{"formula": "TaO(AsO4)", "sg": "P4/n, no. 85", "xc": "r2SCAN", "remark": "without LO-TO splitting", "highest Γ-point phonon frequency [cm^-1]": 990}
{"formula": "B3O2F5", "sg": "P2_1, no. 4", "xc": "r2SCAN", "remark": "without LO-TO splitting", "highest Γ-point phonon frequency [cm^-1]": 1456}
{"formula": "Zr3SiO8", "sg": "I-42m, no. 121", "xc": "r2SCAN", "remark": "without LO-TO splitting", "highest Γ-point phonon frequency [cm^-1]": 847}
{"formula": "MgBeF4", "sg": "Cmcm, no. 63", "xc": "r2SCAN+rVV10", "remark": "without LO-TO splitting", "highest Γ-point phonon frequency [cm^-1]": 962}
{"formula": "LiBa3Nb2O5(BO3)2F", "sg": "Amm2, no. 38", "xc": "r2SCAN", "remark": "without LO-TO splitting", "highest Γ-point phonon frequency [cm^-1]": 1374}
{"formula": "lutetium tungstate (Lu2W3O12)", "sg": "Pba2, no. 32", "xc": "r2SCANh", "remark": "without LO-TO splitting", "highest Γ-point phonon frequency [cm^-1]": 1035}
{"formula": "ZnI2Cl", "sg": "C2, no. 5", "xc": "r2SCANh", "remark": "without LO-TO splitting", "highest Γ-point phonon frequency [cm^-1]": 277}
{"formula": "BaTiOF4", "sg": "C2/c, no. 15", "xc": "r2SCANh", "remark": "without LO-TO splitting", "highest Γ-point phonon frequency [cm^-1]": 810}